Calculated properties

We ran DFT-HSE06 on BaCu3Se3 (Pm-3n, no. 223) and found that its computed VBM–CBM gap is 0.00 eV. We ran DFT-HSE06 on Na3VO3S (R3c) and found that its computed VBM–CBM gap is 4.37 eV.